First-principles data

formula & space group & case & theory & density of states within about 0.4 eV of the Fermi level [states/eV per atom] & Drude plasma energy (mean over directions) [eV] & Drude plasma energy (in the basal plane) [eV] & Drude plasma energy (along c) [eV] & resistivity times mean free path, ρλ (mean over directions) [10⁻¹⁶ Ω m²] & resistivity times mean free path, ρλ (in the basal plane) [10⁻¹⁶ Ω m²] \\
\hline
tetragonal ordered Zr₀.₅Ti₀.₅C & No. 123 & 1/1 superlattice & GGA-PBEsol & 0.171 & 3.354 & 3.321 & 3.419 & 26.05 & 26.82 \\